β-Na2S2, electrons; r2SCAN + spin-orbit coupling; Seebeck coefficient at 600 K (doping 1e+21 per cm³) -50 μV/K
Ge2Sb2Se5 (space group P-3m1), electrons; r2SCAN + spin-orbit coupling (remark: The undoped crystal's own electrons and holes change the coefficient by 10 μV/K or more up to 10¹⁹ per cm³ at 600 K and up to 10¹⁹ at 900 K, and the second set's often at heavier doping and lower temperature too. Those values, of which some even have their sign reversed, hang on the gap, and on giving electrons and holes the same relaxation time. r2SCAN usually makes a gap too narrow. HSE06 gives these bands a gap of 0.38 eV); Seebeck coefficient at 600 K (doping 1e+21 per cm³) -84 μV/K
tellurobismuthite (Bi2Te3), electrons; HSE06 + spin-orbit coupling; Seebeck coefficient at 600 K (doping 1e+18 per cm³) 0 μV/K
WYC2 (space group Pnma), electrons; HSE06 + spin-orbit coupling; Seebeck coefficient at 600 K (doping 1e+18 per cm³) 1 μV/K; Seebeck coefficient at 600 K (doping 1e+19 per cm³) 1 μV/K; Seebeck coefficient at 600 K (doping 1e+20 per cm³) 1 μV/K; Seebeck coefficient at 600 K (doping 1e+21 per cm³) 1 μV/K
CdIn4Sb4Se (space group R3m), holes; HSE06 + spin-orbit coupling; Seebeck coefficient at 600 K (doping 1e+18 per cm³) 8 μV/K
15R-ZnS (space group R3m), electrons; HSE06 + spin-orbit coupling; Seebeck coefficient at 600 K (doping 1e+19 per cm³) -192 μV/K
MgS (space group R3m), holes; HSE06 + spin-orbit coupling; Seebeck coefficient at 600 K (doping 1e+18 per cm³) 709 μV/K; Seebeck coefficient at 600 K (doping 1e+19 per cm³) 511 μV/K; Seebeck coefficient at 600 K (doping 1e+20 per cm³) 320 μV/K; Seebeck coefficient at 600 K (doping 1e+21 per cm³) 169 μV/K
TiCoRuAl (space group F-43m), holes; HSE06 + spin-orbit coupling; Seebeck coefficient at 600 K (doping 1e+18 per cm³) 578 μV/K; Seebeck coefficient at 600 K (doping 1e+19 per cm³) 388 μV/K; Seebeck coefficient at 600 K (doping 1e+20 per cm³) 202 μV/K; Seebeck coefficient at 600 K (doping 1e+21 per cm³) 70 μV/K